Calculated properties

1. Cu-In-Sn-Bi compound Cu3InSnBi in R3: DFT (r2SCAN) V/N 19.9 Å3/atom
2. CdZn4S2Te3 in Cm: DFT (r2SCAN) formation enthalpy -0.68 eV per atom
3. krypton in Fm-3m, pressurized to 1 GPa: DD-RSH-CAM calculated min. direct gap 12.06 eV [experimental value: Kr (solid, Fm-3m) at ambient pressure: band gap 11.6 eV (single crystal)]
4. ScNiO3 in Pnma, spins alternating (001) planes: DFT (PBEsol) V/N 9.3 Å3/atom